Within r²SCAN, Y2MgCu2 in #127 (r2SCAN lattice parameters and atomic positions) is found to have a ρ₀λ product along a (constant mean free path approximation) of 12.1 ×10⁻¹⁶ Ω m², a c-axis ρ₀λ figure of merit in the constant-mean-free-path approximation of 11.2 ×10⁻¹⁶ Ω m² and a constant-mean-free-path ρλ (harmonic mean over the three principal axes) of 11.8 ×10⁻¹⁶ Ω m². PdSbTe in P213 (r2SCAN structure) was studied in r²SCAN + spin-orbit coupling, where its product of bulk resistivity and electron mean free path, ρ₀λ, for constant mean free path equals 20.9 ×10⁻¹⁶ Ω m².